First-principles data

gaseous NEt, name: ethylnitrene
functional: ωB97X-D3(BJ)
CH3 group charge (Hirshfeld): 0.04 e
CH2 group charge (Hirshfeld): 0.07 e
N partial atomic charge (Hirshfeld): -0.11 e
Hirshfeld ρs(CH3 group): 0.08
Hirshfeld ρs(CH2 group): 0.24
N Hirshfeld spin population: 1.68

gaseous SMe⁻, singlet, anion of: methanethiyl radical
functional: ωB97X-D3(BJ)
CH3 group charge (Hirshfeld): -0.24 e
S partial atomic charge (Hirshfeld): -0.76 e